First-principles data

- 4H-SiC, substitutional vanadium on the Si site next to interstitial C: r²SCAN transition level above valence band (+3/+2) 0.01 eV, transition level above valence band (+2/+1) 0.35 eV, transition level above valence band (+1/0) 0.89 eV, transition level above valence band (0/-1) 1.66 eV
- K<sub>4</sub>Er<sub>3</sub>ScO<sub>8</sub> (space group R-3m), K antisite on the Er site (KEr): HSE (remark: further charges may be stable; 4f levels left out) transition level above valence band (-1/-2) 1.20 eV, transition level below conduction band (-1/-2) 4.30 eV
- MgMoTeO<sub>6</sub> (space group P2<sub>1</sub>2<sub>1</sub>2), Mo antisite on the Te site (MoTe): r2SCAN+rVV10 with HSE06 band edges (remark: further charges may be stable) transition level above valence band (+2/+1) 1.81 eV, transition level below conduction band (+2/+1) 2.38 eV, transition level above valence band (+1/0) 2.57 eV, transition level below conduction band (+1/0) 1.62 eV, transition level above valence band (0/-1) 3.32 eV, transition level below conduction band (0/-1) 0.87 eV
- AgMg<sub>2</sub>AlTe<sub>4</sub> (space group I-42m), Ag antisite on the Mg site (AgMg): r2SCAN+rVV10 with HSE06 band edges (remark: further charges may be stable) transition level above valence band (0/-1) 0.66 eV, transition level below conduction band (0/-1) 2.02 eV
- stannite Cu<sub>2</sub>CdSnTe<sub>4</sub>, substitutional Sb on the Sn site (SbSn): r2SCAN+rVV10 with HSE06 band edges transition level above valence band (+1/0) 0.36 eV, transition level below conduction band (+1/0) 0.34 eV
- monoclinic HfO2 (space group P21/c), La on Hf's site: PBE0 transition level above valence band (0/-1) 1.12 eV
- monoclinic Ga<sub>2</sub>O<sub>3</sub>, substitutional Be on the Ga site next to substitutional Ti on the Ga site (BeGa–TiGa): r²SCAN transition level above valence band (+1/0) -0.08 eV, transition level above valence band (0/-1) 3.53 eV
- CoBO<sub>3</sub> (space group R-3c), substitutional Ge on the B site (GeB): r2SCAN with HSE06 band edges transition level above valence band (+1/0) 1.56 eV, transition level below conduction band (+1/0) 1.70 eV
- BaSn<sub>2</sub>O<sub>3</sub> (space group C2/c), substitutional F on the O site (FO), 4e Wyckoff site, (x, y, z) = (0, 0.63, 0.25): r2SCAN with HSE06 band edges transition level above valence band (+1/-1) 1.28 eV, transition level below conduction band (+1/-1) 0.45 eV
- Ca<sub>3</sub>SeS<sub>2</sub> (space group P-3m1), substitutional N on the Se site (NSe): r2SCAN with HSE06 band edges transition level above valence band (+1/0) 0.41 eV, transition level below conduction band (+1/0) 2.70 eV, transition level above valence band (0/-1) 1.16 eV, transition level below conduction band (0/-1) 1.95 eV
- B4 ZnO, substitutional Rh on the Zn site (RhZn): HSE transition level above valence band (+2/+1) 0.94 eV, transition level below conduction band (+2/+1) 1.59 eV, transition level above valence band (+1/0) 1.19 eV, transition level below conduction band (+1/0) 1.34 eV
- ZnAl<sub>2</sub>GeN<sub>4</sub> (space group I-42m), substitutional Li on the Zn site (LiZn): r2SCAN with HSE06 band edges (remark: further charges may be stable) transition level above valence band (0/-1) 0.95 eV, transition level below conduction band (0/-1) 3.28 eV